DFT results

DFT (PBEsol) run on Ti3Zn in Pm-3n, No. 223 finished: formation energy from the elements = -0.15 eV/atom
mBEEF run on TaVWRu in P4mm, No. 99 finished: formation energy from the elements = -0.29 eV/atom